First-principles data

## ordered MgTe0.2Se0.8 (space group Immm), under biaxial strain of -1% in the (100) plane
WC results
theoretical band gap E_g: 0.95 eV

## MnAu5 (space group Pmmn), under biaxial strain of +1.2% in the (100) plane
r²SCAN results
electronic density of states near the Fermi level (within about 0.4 eV): 0.307 states/eV per atom
spin polarisation in the vicinity of the Fermi level: -17.69 %
maximum site-projected spin moment: 4.222 μB

## Fe4Pd4Ni5 (space group I4/m)
GGA-PBEsol results
V/N: 12.2 Å^3/atom

## Ba2OsP2 (space group I4/mmm), at 3 GPa
GGA-PBEsol results
net magnetization: 0.05 μB/atom

## Tl2MnGeTe4 (space group I-42m)
WC results
maximum site-projected spin moment: 4.083 μB

## La3Ag2NiGa2Sn (space group Imm2)
SG4 results
remark: doubtful: it includes the strain energy of another functional's geometry
energy relative to the Amm2 ordering: 5.101 meV per atom

## VSi4C5 (space group R3m)
r²SCAN results
net magnetization: 0.10 μB/atom

## C10H10I4N2Zn (space group P21/c)
r2SCAN+D3(BJ)-ATM results
remark: doubtful
effective mass of electrons: 5.36 m_0

## VBr2I (space group Ama2), magnetic configuration: parallel
rev-vdW-DF2 results
cell parameter a: 6.223 Å
unit-cell edge length b: 6.510 Å
c-axis length: 11.77 Å
calculated density: 4.704 g/cm3
mean nearest-neighbour (NN) spacing: 2.579 Å

## Pt2In (space group P63/mmc), fixed Ni2In cell
OFR2 results
electronic density of states near the Fermi level (within about 0.2 eV): 0.259 states/eV per atom

## MnFe2CoNi2 (space group Pmmm)
GGA-PBEsol results
net magnetization: 1.92 μB/atom

## ordered PbHf0.5Ti0.5O3 (space group P4/mmm)
mBJ results
remark: doubtful
effective mass of electrons: 0.99 m_0

## RbMg4Bi3 (space group P4/mmm)
GGA-PBEsol results
remark: doubtful
effective mass of electrons: 0.36 m_0

## Mn4Co2GaSi (space group P-4m2), under biaxial strain of +2.4% in the (001) plane
r²SCAN results
remark: doubtful: the run may have ended in a false, metastable or unconverged electronic or spin state
electronic density of states near the Fermi level (within about 0.2 eV): 0.728 states/eV per atom
spin polarisation in the vicinity of the Fermi level: -16.28 %
maximum site-projected spin moment: 2.995 μB

## CoPt3Ni2Si3 (space group Imm2), +1% uniaxial strain parallel to [001]
r2SCAN+SOC results
electronic density of states near the Fermi level (within about 0.2 eV): 0.643 states/eV per atom

## SrNi2Pb2 (space group I4/mmm)
r²SCAN results
V/N: 23.1 Å^3/atom

## SnGe6Se3Te4 (space group R3m), +1.5% (0001) biaxial strain, out-of-plane dimension fixed
rev-vdW-DF2 results
remark: doubtful
effective mass of electrons: 0.32 m_0

## TaAg3 (space group I4/mmm), fixed TaPd3 cell
GGA-PBEsol results
electronic density of states near the Fermi level (within about 0.2 eV): 0.699 states/eV per atom
Fermi velocity averaged over the Fermi surface: 3.470 10⁵ m/s
Voigt–Reuss–Hill shear modulus: 52.90 GPa
Hill-averaged Young's modulus: 149.1 GPa
elastic stiffness coefficient c11: 313.4 GPa
elastic stiffness coefficient c12: 299.6 GPa

## Ba2CuInO3S (space group P4/nmm)
M06-SX results
theoretical band gap E_g: 2.08 eV

## ZrTaSi (space group P-62m)
HSE results
lowest zone-center optical phonon frequency (negative if imaginary): -166.8 1/cm

## Cd3SnTe4 (space group Pm-3m), +2.25% shear strain between [110] and [001]
HSE results
theoretical band gap E_g: 0.00 eV

## WZn6 (space group Fm-3m)
GGA-PBEsol results
V/N: 15.6 Å^3/atom

## SrPtAl (space group P213)
r²SCAN results
ΔE_f: -0.95 eV per atom

## TaP (space group I41md), -1.5% biaxial strain in the (100) plane
DFT-LDA results
E_strained − E_unstrained: 7.789 meV per atom
average in-plane stress (tensile positive): -5.471 GPa